EuTiO$_{3}$Cl (No. 12) by HSE => largest local magnetic moment (spin contribution) 5.935 Bohr magnetons
Al4 S2 Se1 Te1 (Cm) by PBE0 => E$_{onset}$ (α = 10 μm⁻¹) 3.894 eV, 589 nm reflectivity 18.47 %, real part of the complex refractive index at 589 nm 2.507, imaginary part of the refractive index at 589 nm 0.000, real part of the complex refractive index at 193 nm 3.235, imaginary part of the refractive index at 193 nm 2.052
BaLaMn$_{2}$S$_{5}$ (No. 123), neutral S vacancy (site 1 of 2), 36-site supercell, all Δμ = 0 relative to the elemental phases by HSE (remark: not the ground state; doubtful: it includes the strain energy of another functional's geometry) => ΔE$_{f}$ 1.02 eV
TaMnFe$_{2}$Co$_{4}$As$_{4}$ (No. 6) by r2SCAN+rVV10 => average DOS within approximately ±0.4 eV of the Fermi level 0.512 states/eV per atom, electron spin polarization in an energy window around E$_{F}$ -9.73 %, largest local magnetic moment (spin contribution) 3.711 Bohr magnetons
2H-SiC (P63mc), Rh substituting for Si, 1 in 36 by r2SCAN+D3(BJ)-ATM (remark: doubtful) => total magnetic moment per cell 1 Bohr magnetons, largest local magnetic moment (spin contribution) 0.354 Bohr magnetons
InGa$_{2}$AlAs$_{4}$ (No. 12), neutral In-on-Ga antisite defect, 32-atom supercell by r²SCAN => average DOS within approximately ±0.4 eV of the Fermi level 0.335 states/eV per atom
La$_{2}$RhSe (No. 166) by N12 => average DOS within approximately ±0.4 eV of the Fermi level 0.598 states/eV per atom
TaAl (No. 141), (101) surface, film thickness 10.7 Å by HSE03 => average DOS within approximately ±0.2 eV of the Fermi level 0.557 states/eV per atom
TiGeO$_{4}$ (No. 12), (100) surface, film thickness 4.7 Å by DFT-LDA => electron affinity (EA) 4.57 eV
Li2Ni13Au5 (I-4), far pair by DFT-LDA => average DOS within approximately ±0.4 eV of the Fermi level 1.395 states/eV per atom, electron spin polarization in an energy window around E$_{F}$ -44.84 %, total magnetic moment per cell 5.688 Bohr magnetons, largest local magnetic moment (spin contribution) 0.445 Bohr magnetons
PdGaAl (No. 107), Zn-for-Ga substitution, sublattice concentration 1/9 by MVS => average DOS within approximately ±0.4 eV of the Fermi level 0.226 states/eV per atom
Zr$_{3}$CoAl$_{3}$Sn$_{2}$ (No. 189) by MACE-MPA-0 (machine-learned potential) (remark: without LO-TO splitting) => top zone-centre optical mode 329 cm⁻¹
LaYO$_{2}$, thin film exposing the (11-20) face, about 13 Å thick, orientation given in the ordered crystal's axes, with lutetium in place of the outermost lanthanum by r²SCAN => work function Φ 2.54 eV
rock-salt TiN (Fm-3m), Y substituting for Ti, 1 in 16 by r²SCAN => average DOS within approximately ±0.4 eV of the Fermi level 0.385 states/eV per atom
Ca$_{6}$Pd$_{5}$ (No. 12), Au-for-Pd substitution (site 1 of 3), sublattice concentration 1/15 by HSE => average DOS within approximately ±0.4 eV of the Fermi level 0.335 states/eV per atom
Ca$_{3}$Mg$_{4}$Y$_{2}$, thin film exposing the (0001) face, approximately 10 Å thick, indexed in the unit cell of the ordered structure by LDA (VWN) => average DOS within approximately ±0.2 eV of the Fermi level 1.034 states/eV per atom
Mn3B4 (Immm), (100) surface, 5.8 Å film by HSE => calculated bandgap energy 0.00 eV [lab value: bulk Mn3B4 (Immm): band gap 0 eV (metallic, no gap)]
TiWMn$_{4}$ (No. 216), neutral Ti vacancy, 24-atom supercell by r²SCAN => mean radial displacement of the defect's first coordination shell (positive outward) -0.057 Å, maximum atomic displacement in the host lattice 0.118 Å
PbCd3SeTe3 (Pmm2), neutral Te-on-Se antisite, 32-atom cell, from the pure elements by rev-vdW-DF2 (remark: doubtful: it includes the strain energy of another functional's geometry) => ΔE$_{f}$ 0.48 eV
YZrCo$_{2}$ (No. 123), (110) surface, film thickness 4.5 Å by DFT-LDA (remark: doubtful) => average DOS within approximately ±0.2 eV of the Fermi level 1.056 states/eV per atom
Sc$_{2}$Pd$_{2}$Sn (No. 127), Pb-for-Sn substitution, sublattice concentration 1/6 by r2SCAN+SOC (remark: doubtful: it includes the strain energy of another functional's geometry) => substitution energy 0.46 eV
Sr$_{3}$NbTi$_{2}$O$_{9}$ (No. 164), neutral Ti-on-Sr antisite defect (site 2 of 2), 30-site supercell, all Δμ = 0 relative to the elemental phases by DFT-LDA (remark: doubtful: it includes the strain energy of another functional's geometry) => ΔE$_{f}$ 4.17 eV
InGa$_{3}$Se$_{3}$S (No. 6) by rVV10 => lowest ω$_{opt}$(Γ) (< 0 if imaginary) 18.94 cm⁻¹
Ca5AuSi2 (Fmmm) by r2SCAN+rVV10+SOC => average DOS within approximately ±0.4 eV of the Fermi level 0.541 states/eV per atom